compound & space group & case & theory & remark & result & lab value \\
\hline
RbKAu$_{2}$C$_{4}$ & #115 & - & r²SCAN & doubtful & hole conductivity effective mass (directional harmonic mean) 0.710 m0 & - \\
W$_{4}$Si$_{3}$Ge$_{5}$ & #44 & - & r²SCAN & - & V/N 14 A^3/atom & - \\
CsRbSiH$_{6}$ & #216 & - & GGA-PBEsol & - & heat of formation -0.2 eV atom⁻¹ & - \\
Mg$_{2}$Cd$_{3}$S$_{5}$ & #160 & under biaxial strain of +1.5% in the (0001) plane & GGA-PBEsol & - & E$_{strained}$ − E$_{unstrained}$ 3.335 meV/atom; avg. in-plane stress (+ = tension) 1.486 GPa & - \\
ScPdGa$_{5}$ & #123 & - & r²SCAN & without LO-TO splitting & highest optical phonon frequency at Γ 246 cm-1 & - \\
SrPdH$_{6}$ & #166 & - & MACE-MPA-0 (machine-learned potential) & - & Hill-averaged shear modulus G$_{H}$ 23.48 GPa; Hill Young's modulus E$_{H}$ 59.10 GPa; elastic stiffness constant C$_{11}$ 77.66 GPa; elastic stiffness constant C$_{12}$ 27.66 GPa; elastic stiffness constant C$_{13}$ 26.44 GPa; elastic stiffness constant C$_{33}$ 55.27 GPa & - \\
Pb5SSeTe3 & R3m, No. 160 & - & GGA-PBEsol & - & V/N 31 A^3/atom & - \\
V$_{2}$Mn & #139 & under biaxial strain of -0.5% in the (110) plane & HISS & - & softest optical mode frequency at q = 0 (negative if unstable) 272.1 cm-1 & - \\
ScAlPAs & R3m & +1% biaxial strain in the (11-20) plane, other dimensions held & GGA-PBEsol & - & theoretical band gap E$_{g}$ 0.8 eV & - \\
Zr$_{2}$InC & #160 & - & r2SCAN+SOC & - & heat of formation -0.8 eV atom⁻¹ & - \\
Ta$_{3}$Ir$_{6}$Cu$_{2}$Au & #71 & - & GGA-PBEsol & - & N(E) within ~0.4 eV of E$_{F}$ 0.594 states/eV per atom; Hill-averaged shear modulus G$_{H}$ 125.7 GPa; Hill Young's modulus E$_{H}$ 329.9 GPa; ω$_{max}$(Γ) of the simulation cell 201.1 cm-1; ΔH$_{mix}$ relative to TaIr$_{2}$Cu (I4/mmm) and TaIr$_{2}$Au (I4/mmm) 2.139 meV/atom; ν$_{H}$ 0.313 & - \\
Pt2SeS & Fmmm & -2.25% uniaxial strain along [100] & DD-r2SCANH & - & theoretical band gap E$_{g}$ 0.9 eV & - \\
Y3Al & Pm-3m & - & PET-OMAD-S (machine-learned potential) & - & heat of formation -0.2 eV atom⁻¹ & - \\
Mg$_{2}$Hg$_{2}$RhNi & #5 & - & PET-OMat-S (machine-learned potential) & - & v$_{t}$ (polycrystal) 2.130 km s⁻¹; Debye temperature from elastic wave velocities 260.5 K & - \\
PtPdNi$_{2}$Si$_{2}$ & #99 & +0.8% uniaxial deformation along [001] & OFR2 & - & N(E) within ~0.2 eV of E$_{F}$ 0.161 states/eV per atom; E$_{strained}$ − E$_{unstrained}$ 0.597 meV/atom; uniaxial normal stress (compression negative) 2.066 GPa & - \\
Co3Rh & Pm-3m & - & r²SCAN & - & crystallographic density D$_{x}$ 9.765 g/cc; mean nearest-neighbor separation 2.562 Å; unit-cell edge length a 3.623 Å; average of the 12 shortest interatomic distances from the Co site 2.562 Å & - \\
dithallium sulfide & #164 & - & PET-MAD-S 1.6 (machine-learned potential) & - & ω$_{max}$(Γ) of the simulation cell 202.5 cm-1 & - \\
AgCu$_{5}$Sn$_{2}$ & #38 & - & r²SCAN & doubtful & N(E) within ~0.2 eV of E$_{F}$ 0.277 states/eV per atom & - \\
MgGa$_{2}$SnO$_{6}$ & #146 & - & MACE-MPA-0 (machine-learned potential) & - & elastic stiffness constant C$_{44}$ 65.67 GPa; ν$_{H}$ 0.303; polycrystalline P-wave velocity 6.776 km s⁻¹; v$_{t}$ (polycrystal) 3.601 km s⁻¹; Debye temperature from elastic wave velocities 542.1 K & - \\
MgCu$_{2}$GeTe$_{4}$ & #121 & - & GGA-PBEsol & - & V/N 28 A^3/atom & - \\
MnPd2In & Fm-3m & at 5 GPa & TPSS & - & V/N 16 A^3/atom & - \\
zinc-blende ZnS & - & under biaxial strain of +1.6% in the (110) plane & DD-RSH-CAM & - & theoretical band gap E$_{g}$ 3.8 eV & unstrained ZnS (β, F-43m): band gap = 3.6 eV (0 K) \\
Al3P2As & I-4m2 & - & GFN1-xTB (tight binding) & - & B$_{0}$ 69 GPa & - \\
InGa3N3As & P3m1 & - & PET-OMAD-S (machine-learned potential) & - & softest optical mode frequency at q = 0 (negative if unstable) 57.29 cm-1 & - \\